Computed values

compound & case & theory & remark & saturation coverage θ$_{sat}$ (filled until no sites remain or further molecules gain over 0.5 eV less than the first) [molecules per nm²] \\
\hline
amorphous SiO$_2$ film surface with an areal OH density of 4.1/nm² & inhibitor layer of CF3COOH (bound by CF3COOH + OH* → C2O2F3* + H2O), 1.45 nm² cell & ωB97M-V//r2SCAN+rVV10 & r2SCAN+rVV10 missed its lab check on layers' densities and losses; one patch of a glass that a learned potential made; the slab has a lower form & 3.4 \\